First-principles data

SevenNet-0 (machine-learned potential) gives Sr$_2$Pd$_4$ZnGe$_3$ (P$\bar{4}$m2, no. 115) a formation energy per atom of -0.72 eV per atom.

rVV10 gives C6H4BrNO (P21) a formation energy per atom of -0.03 eV per atom.

DFT (LDA) predicts that Sc$_4$GaC$_2$Pb (P$\bar{6}$m2, no. 187) (remark: doubtful: it includes the strain energy of another functional's geometry) has a formation energy per atom of -0.63 eV per atom.

r2SCAN+SOC predicts that Sc$_2$Mg$_3$Ge (Pm, no. 6) (remark: doubtful: it includes the strain energy of another functional's geometry) has a formation energy per atom of -0.18 eV per atom.

DFT-r2SCAN gives HfTa$_2$C (Cmmm, no. 65) a formation energy per atom of -0.52 eV per atom.

rev-vdW-DF2 predicts that GeCPb$_6$ (Cmm2, no. 35) (remark: doubtful: it includes the strain energy of another functional's geometry) has a formation energy per atom of 0.49 eV per atom.

GAM predicts that CO2 (R-3c) (remark: doubtful: it includes the strain energy of another functional's geometry) has a formation energy per atom of -1.29 eV per atom.

MACE-MPA-0 (machine-learned potential) gives Sc$_3$AsS$_3$ (Cm, no. 8) a formation energy per atom of -1.40 eV per atom.

DFT (LDA) gives LiPS (P2$_1$/m, no. 11) a formation energy per atom of -0.72 eV per atom.

DFT-PBEsol predicts that BaAl$_2$GeO$_6$ (R$\bar{3}$, no. 148) has a formation energy per atom of -2.75 eV per atom.

DFT-PBEsol predicts that Au3In2 (P-3m1) has a formation energy per atom of -0.19 eV per atom.

rev-vdW-DF2 gives indium selenide bromide (P3m1, no. 156) a formation energy per atom of -0.76 eV per atom.

SevenNet-0 (machine-learned potential) predicts that TaPd (P4/nmm, no. 129) has a formation energy per atom of -0.38 eV per atom.

PET-OMat-S (machine-learned potential) predicts that Fe$_3$In (Pm$\bar{3}$n, no. 223) has a formation energy per atom of 0.21 eV per atom.

optPBE-vdW predicts that Sr2HfTiSe6 (P4mm) has a formation energy per atom of -1.41 eV per atom.

DFT-HSE06 gives Ru$_3$Si$_2$B$_2$ (Cmmm, no. 65) a formation energy per atom of -0.34 eV per atom.

DFT (LDA) predicts that Y2Pt5P2 (P4/mmm) (remark: doubtful: it includes the strain energy of another functional's geometry) has a formation energy per atom of -1.04 eV per atom.

r2SCAN+D3(BJ) gives arsenic monosulfide (P6$_3$/mmc, no. 194) a formation energy per atom of 0.31 eV per atom. Experiment gives As4S4 (realgar, P21/c) a formation enthalpy of -33.533 kcal/mol, or -0.18177 eV/atom (298 K).

DFT-PBEsol predicts that BaNa$_6$P (R$\bar{3}$m, no. 166) has a formation energy per atom of -0.04 eV per atom.

DFT (LDA) gives CaCrH6 (R-3) (remark: doubtful: it relaxed to a cell whose proportions differ from the given one's by over 8%) a formation energy per atom of -0.18 eV per atom.

DFT-r2SCAN predicts that Ca$_5$Tl$_4$Sn (P4/mmm, no. 123) has a formation energy per atom of -0.55 eV per atom.

DFT-HSE06 gives Mg$_3$Zn$_4$Si$_2$ (P$\bar{6}$2m, no. 189) a formation energy per atom of -0.04 eV per atom.

MS-B86bl gives Sr2Mg2ZnAu3Al4 (Cm) (remark: doubtful: it includes the strain energy of another functional's geometry) a formation energy per atom of -0.53 eV per atom.

DFT-PBEsol gives AgCuPS$_4$ (I$\bar{4}$, no. 82) a formation energy per atom of -0.21 eV per atom.

DFT-HSE06 gives HfPd$_5$ (Cmmm, no. 65) (remark: doubtful: it includes the strain energy of another functional's geometry) a formation energy per atom of -0.78 eV per atom.

WC predicts that Sc5SnSe4 (I4/m) (remark: doubtful: it includes the strain energy of another functional's geometry) has a formation energy per atom of -1.51 eV per atom.

BEEF-vdW predicts that Sn$_3$Pb$_3$C$_4$Ge$_2$ (Pmm2, no. 25) has a formation energy per atom of 0.93 eV per atom.

RPA@r2SCAN gives Pd$_2$AgSb (P4/mmm, no. 123) a formation energy per atom of -0.29 eV per atom.

WC predicts that lithium thioantimonate (I4/mmm, no. 139) has a formation energy per atom of -0.81 eV per atom.

vdW-DF-C09 gives HfP$_2$O$_6$F$_2$ (P$\bar{3}$m1, no. 164) (remark: doubtful: it includes the strain energy of another functional's geometry) a formation energy per atom of -2.72 eV per atom.

r2SCAN+rVV10 gives VZr$_3$Se$_5$Te$_3$ (P3m1, no. 156) a formation energy per atom of -1.19 eV per atom.

DFT-r2SCAN gives Ru$_2$CoNiAl$_4$ (P4mm, no. 99) a formation energy per atom of -0.67 eV per atom.